formula  symmetry  method  calculated smallest valence-to-conduction band separation at the same k-point [eV]  measured
WMnLi₂O₆  R3  r2SCAN+U  1.88  -
Rh₂ZnO₄  Fd-3m  HSE06  2.90  band gap = 2.2 eV (spinel, approximate)